First-principles data

Task: estimate the HSE06 result for delafossite CoPtO2 (+2.4% equibiaxial strain in (0001), other strain components zero).
Answer: lowest optical phonon at the zone centre (negative if imaginary) 166.8 cm⁻¹

Q: What does HSE06 give for Sc3C2 in P-3m1 (at 10 GPa)?
A: The lowest optical phonon at the zone centre (negative if imaginary) is 195.5 cm⁻¹.

Task: estimate the r2SCAN result for intermetallic Nb3Co2In3 in P-62m, no. 189.
Answer: lowest optical phonon at the zone centre (negative if imaginary) 93.58 cm⁻¹

Task: estimate the PBEsol result for TiCs2F4Cl2 in C2/m, no. 12 (under 2 GPa pressure).
Answer: lowest optical phonon at the zone centre (negative if imaginary) 40.23 cm⁻¹

Task: estimate the rVV10 result for γ-GeTe in Pnma (remark: doubtful: a label or description may not fit the structure that was computed).
Answer: lowest optical phonon at the zone centre (negative if imaginary) 25.56 cm⁻¹

Task: estimate the PET-OMat-S (machine-learned potential) result for intermetallic SrAl2Zn2Ga2 in R-3m, no. 166.
Answer: lowest optical phonon at the zone centre (negative if imaginary) 60.16 cm⁻¹

Task: estimate the HSE06 result for KSe8 in I-4m2.
Answer: lowest optical phonon at the zone centre (negative if imaginary) -36.38 cm⁻¹

Task: estimate the PET-OMAD-S (machine-learned potential) result for the lead germanide Pb3Ge11 in R3m, no. 160 (remark: metallic, and in good metals electrons carry most of the heat; the lattice part leaves out scattering by electrons, so may be too high).
Answer: lowest optical phonon at the zone centre (negative if imaginary) 19.11 cm⁻¹, mean lattice thermal conductivity at 300 K 3.460 W/(m K), lattice thermal conductivity across the c axis at 300 K 4.270 W/(m K), lattice thermal conductivity along the c axis at 300 K 1.840 W/(m K) and mean lattice thermal conductivity at 300 K with a single isotope of each element 3.607 W/(m K)

Task: estimate the PBEsol result for intermetallic Mn5Ir in C2/m, no. 12 (remark: not the ground state).
Answer: lowest optical phonon at the zone centre (negative if imaginary) 113.5 cm⁻¹

Task: estimate the HSE06 result for NiSi (nickel monosilicide) in Pmmn, no. 59 (shear strain of +3% between the [010] and [100] directions).
Answer: lowest optical phonon at the zone centre (negative if imaginary) 180.3 cm⁻¹

Q: What does BEEF-vdW give for In3Ga2As4Sb in R3m (+2% biaxial strain in the (0001) plane)?
A: The lowest optical phonon at the zone centre (negative if imaginary) is 27.77 cm⁻¹.

Q: What does PET-OMAD-S (machine-learned potential) give for intermetallic BaAu2Sn2 in I4/mmm, no. 139?
A: The lowest optical phonon at the zone centre (negative if imaginary) is 52.08 cm⁻¹.